At the r2SCAN+D3(BJ) level, Hf4S2Se5Te in P3m1 shows a formation energy from the elements of -1.6 eV/atom.
At the PET-OMat-S (machine-learned potential) level, LaCoSiP in P4/nmm shows a formation energy from the elements of -1.0 eV/atom.